DFT results

Crystal & Space group & System & Functional & Remark & Result \\
\hline
amorphous InGaZnO4 with a low mass density of 4.75 g cm⁻³ & - & O atom (bonded to 2 Ga and 1 Zn; 3.36 Å from the defect) at interstitial H (charge -1; as a hydroxyl; nearest metals Ga at 2.3 Å, Zn at 2.4 Å, In at 2.6 Å, Zn at 2.9 Å and In at 3.0 Å) & HSE06 on r2SCAN geometries & such values missed their lab check; a learned potential made the glass; metals trap two of the electrons, and in HSE06 such forms are almost never as stable as charge +1 & quadrupole coupling C_Q of ¹⁷O 4.51 MHz \\
ZrO2:Sc (Pca2₁, 6.25% cation-site substitution, 1.56% of O sites vacant for charge balance) & - & (111) film, biaxial strain ε = +2%, one Zr30Sc2O63 quasirandom cell, lowest-lying unconstrained +P to −P path found, 32 f.u. & HSE06 on r2SCAN+rVV10 geometries & - & calculated band gap (at the transition state) 5.27 eV \\
non-crystalline In–Ga–Zn oxide with [In]:[Ga]:[Zn] = 1:4:1 & - & O atom (bonded to 2 In and 1 Ga; 2.82 Å from the defect) at an O vacancy holding one H (charge +1; as H on metal; the missing O was bonded to 1 In and 2 Ga; nearest metals Ga at 1.7 Å, Ga at 1.9 Å, In at 2.2 Å, Ga at 3.4 Å and In at 3.4 Å) & LAK on r2SCAN geometries & such values missed their lab check; a learned potential made the glass & quadrupole coupling C_Q of ¹⁷O 4.44 MHz \\
amorphous Si2N2O slab bearing NH2 (1.7 nm⁻²), OH (3.4 nm⁻²) and NH (3.4 nm⁻²) & - & MoF6 adsorbed, A = 1.18 nm² per cell & optB88-vdW//r2SCAN+rVV10 & not checked against measurements; includes a surface proton's move; one patch of a glass that a learned potential made; the slab has a lower form & molecular adsorption energy (negative if bound) -1.17 eV \\
bare CoSi2(111), ending in a Si-Co-Si trilayer & - & surface Co atom (bonded to 7 Si, and to Cl of the adsorbate; 0.5 Å below the adsorbate-free surface's top heavy atom) beside reacted ZrCl4 (split into Cl3Zr (on Co and Si) and Cl (on Co and Si)), coverage 0.91 per nm² & PBEsol ΔSCF on r2SCAN+rVV10 geometries & its lab check passed, but had no case like this; other products may be lower & core-level Co 2p3/2 binding-energy shift (relative to the substrate's own line) -0.26 eV \\
non-crystalline In–Ga–Zn oxide with [In]:[Ga]:[Zn] = 1:1:4 & - & O atom (bonded to 1 Ga and 2 Zn at 1.81 to 2.03 Å), defect-free quenched configuration #1 & r2SCAN with semicore states & such values missed their lab check; a learned potential made the glass & quadrupole coupling C_Q of ¹⁷O 3.86 MHz \\
Pt5AgSi & P4/mmm & - & r2SCAN + SOC + Boltzmann transport & the same calculation in r2SCAN missed its lab check & electron mean free path at 295 K, as ρλ over the phonon-limited resistivity (along a) 6.96 nm; electron mean free path at 295 K, as ρλ over the phonon-limited resistivity (along c) 5.55 nm; current-weighted electron mean free path at 295 K (along a) 8.64 nm; current-weighted electron mean free path at 295 K (along c) 6.94 nm \\
HfO2:Sc (Pca2₁, 18.8% cation-site substitution, 4.69% of O sites vacant for charge balance) & - & zero stress, one Hf26Sc6O61 SQS supercell, best unconstrained minimum-energy path found for switching 32 f.u. & DFT (PBEsol) & not checked against measurements; the polar phase is strongly distorted; a more distorted form of the stress-free polar phase is lower & switching barrier 46.3 meV per formula unit \\